DFT results

Within OFR2, In4Bi (P-3m1) (uniaxial strain ∥ [1-100]: +1.6%) is found to have a N(E) within ~0.2 eV of EF of 0.433 states/eV per atom, a strain energy per atom of 1.451 meV/atom and a tension-positive uniaxial stress of 0.427 GPa.

Within HSE06, Li2BaSiS4 (I-42m) (using the Li2RaSiS4 cell parameters) is found to have a computed energy band gap of 3.78 eV.

Within revTPSS, CsKPt3Se4 (Fmm2) is found to have an average volume per atom of 29.2 Å^3/atom.

NbAu2 (Immm) was studied in PBEsol+DMFT, where its largest screened d-shell local moment in the paramagnetic phase equals 0.172 μ_B, its max. d-shell μ_inst equals 1.777 μ_B and its quasiparticle mass enhancement equals 1.140.

Within LDA, SiGe5P6 (Cm) (remark: doubtful: it includes the strain energy of another functional's geometry) is found to have a heat of formation of 0.00 eV atom⁻¹.

Pt2CuIn (Fm-3m) was studied in GGA-PBEsol (remark: without LO-TO splitting), where its top zone-centre optical mode equals 184 cm⁻¹.

Within MACE-MPA-0 (machine-learned potential), Mo2PtRh (I4/mmm) is found to have a heat of formation of -0.24 eV atom⁻¹.

Cd5HgS4Se2 (P3m1) was studied in PET-OMAD-S+D3(BJ) (machine-learned potential), where its bulk modulus B equals 61 GPa.

Within r²SCAN, LaTlS2 (R-3m) is found to have a lattice constant a of 4.275 Å, a lattice parameter c of 22.25 Å, a ρ of 5.763 g cm⁻³ and an average nearest-neighbour interatomic distance of 3.001 Å.

Within B3LYP, ordered Cd0.5Zn0.5Se0.5Te0.5 (P3m1) (-4.5% (0001) biaxial strain, out-of-plane dimension fixed) is found to have a computed energy band gap of 1.27 eV.

Within HSE06, Li2TlSbBr6 (R-3) is found to have an average volume per atom of 33.6 Å^3/atom.

Within GGA-PBEsol, RhNiP (P4/nmm) is found to have a bulk resistivity × MFP, c direction of 36.71 10⁻¹⁶ Ω m².

Ga2SSe2 (Imm2) was studied in HSE06, where its computed smallest direct gap equals 2.483 eV.

Within HSE06+D3(BJ), W2Ti2S7Se (P3m1) (-1.5% biaxial strain in the (0001) plane) is found to have an average volume per atom of 17.2 Å^3/atom.

Within r²SCAN+D3(BJ), Ti3S2Se4 (P3m1) ((0001) plane strained biaxially by -0.5%) is found to have a lowest zone-center optical phonon frequency (negative if imaginary) of 26.49 cm⁻¹.

Within r²SCAN+D3(BJ), GeSnS3Te (P3m1) (-1% biaxial strain in the (0001) plane) (remark: without LO-TO splitting) is found to have a top zone-centre optical mode of 360 cm⁻¹.

Within r²SCAN, Ta4TiC2N3 (P3m1) is found to have a N(E) within ~0.2 eV of EF of 0.442 states/eV per atom, a spin polarisation near the Fermi level of 12.91 % and a highest spin moment of any atom of 0.403 μ_B.

Within r²SCAN, K3ClBr2 (P-3m1) (under an applied pressure of 0.5 GPa) is found to have a computed energy band gap of 5.23 eV.

Within HSE06, WPt2 (Immm) is found to have a N(E) within ~0.2 eV of EF of 0.431 states/eV per atom and an average Fermi velocity of 6.838 10⁵ m/s.

PdSnSb2 (Cmmm) was studied in r²SCAN+SOC, where its heat of formation equals -0.12 eV atom⁻¹.

Within GGA-PBEsol, Mn3CrAl2B4 (Cm) is found to have a heat of formation of -0.53 eV atom⁻¹.

Within r²SCAN+rVV10, Pd4PtAg4 (I4/mmm) is found to have an average volume per atom of 15.6 Å^3/atom.

MnCo2Al (Fm-3m) ((111) plane strained biaxially by +1.2%) was studied in AM05, where its net magnetic moment μ equals 1.01 μB per atom. Measurements on unstrained MnCo2Al (Fm-3m) find a saturation moment per atom of 1 μB.

GaAl2P3 (Imm2) (uniaxial strain ∥ [100]: -2%) was studied in GGA-PBEsol, where its strain energy per atom equals 3.423 meV/atom and its tension-positive uniaxial stress equals -2.669 GPa.